DFT results

When a (001)-oriented monoclinic Ga₄Ni₃ surface (No. 12) (thickness t = 9.3 Å) is calculated with vdW-DF-C09, the WF is 4.3 eV.
We ran PET-OMat-S (machine-learned potential) on a neutral vacancy on the gold sublattice (6-fold site) in hexagonal Au₅Ba (No. 191) (supercell size: 36 atoms, chemical potential limit: Au-rich) and found that its formation energy E_f is 0.6 eV.